Simulation summary

| formula | system | method | remark | result |
|---|---|---|---|---|
| OCH₃-bearing α-cristobalite SiO₂(101), 4.9 per nm² | one impact of a neutral 25 eV Ar atom, normal incidence, aimed 0.1 Å from the highest Si atom, on a line passing 1.24 Å from H 1.9 Å above the top and 1.33 Å from C 0.8 Å above the top, slab at 0 K, depth measured below the host's highest atom, negative above it | r2SCAN molecular dynamics | one trajectory, not a mean | projectile–nearest-atom separation at 42.2 fs 2.25 Å; projectile–nearest-atom separation at 72.1 fs 2.31 Å; projectile–nearest-atom separation at 111.7 fs 2.34 Å; projectile–nearest-atom separation at 189.6 fs 2.84 Å; projectile–nearest-atom separation at 250 fs 3.28 Å |
| bare W(100) | one impact of a neutral 25 eV He atom, incident along the normal, on a line that passes 1.16 Å from W at the top and 1.63 Å from W at the top, slab at 0 K, depths below the host's highest atom, negative above it | r2SCAN molecular dynamics | one trajectory, not a mean | projectile–nearest-atom separation at 400 fs 1.61 Å |